First-principles data

Task: estimate the PBE0-D3(BJ)//ωB97X-D3(BJ) result for the gas-phase protolysis Ta(NH2)Cl4 + NH3 → Ta(NH2)2Cl3 + HCl (remark: the same calculation in ωB97M-V missed its lab check on activation energies; the saddle lies below the separated products).
Answer: ΔH‡ (298 K, singlet path, vs. separated reactants) 41.8 kJ mol⁻¹